crystal  space group  method  remark  ΔEf [eV/atom]  lab value
TaRh  P21/m  hybrid DFT (HSE06)  doubtful: it includes the strain energy of another functional's geometry  -0.63  -
RhNi2Mg3  P4/mmm, #123  TM  -  -0.19  -
CsLiZnO2  P3m1, #156  TM  doubtful: the cell isn't fully relaxed  -1.45  -
Mg2AsSbO6  R-3, #148  SevenNet-l3i5 (machine-learned potential)  -  -1.74  -
Ti4VPd3  P4/mmm, #123  r2SCAN+SOC  -  -0.40  -
Sc2InN3  P2_1/m, #11  DFT (r2SCAN)  -  -1.43  -
Cs2Y2MgZnSe6  Amm2  DFT (r2SCAN)  -  -1.76  -
Ag5SnSb  P4/mmm, #123  DFT-PBEsol  -  0.05  -
CoMn3B2  Fmm2, #42  DFT-PBEsol  -  -0.41  -
WTaC2  Pmm2, #25  MACE-MPA-0 (machine-learned potential)  -  -0.22  -
Zr4TiGa  P4/mmm, #123  hybrid DFT (HSE06)  doubtful: it includes the strain energy of another functional's geometry  -0.13  -
SeO2  P4_2/mbc, #135  MACE-MPA-0+D3(BJ) (machine-learned potential)  -  -0.93  formation enthalpy -225.4 kJ/mol (tetragonal, 298.15 K)
Ti2VSi3  Amm2  DFT-PBEsol  -  -0.57  -
Y2AuZn  P4/mmm, #123  rMS-RPBEl  -  -0.67  -
BeZnTeS  Cm  WC  doubtful: it includes the strain energy of another functional's geometry  -0.60  -
ThCr2Si2-type ScCo2Si2  -  DFT-PBEsol  -  -0.86  -
K2TaNbO6  R3m  DFT (r2SCAN)  -  -2.89  -
Cs2S  Fm-3m, #225  hybrid DFT (HSE06)  -  -1.08  Cs2S (Pnma): formation enthalpy -360 kJ/mol (298 K)
BaAgAl6  P4/mmm, #123  PET-OMat-S (machine-learned potential)  -  -0.16  -
SrK2SiS3Se  P1, #1  DFT (LDA)  doubtful: it includes the strain energy of another functional's geometry  -1.39  -
CoPdPt2Ni4Ge2Si2  I4mm  DFT (LDA)  -  -0.53  -
ReAgF6  R-3, #148  DFT (r2SCAN)  -  -2.08  -
BaIn2O4  P6_322, #182  DFT (LDA)  -  -2.03  -
BeCd4Se2Te3  Cm, #8  DFT (r2SCAN)  -  -0.61  -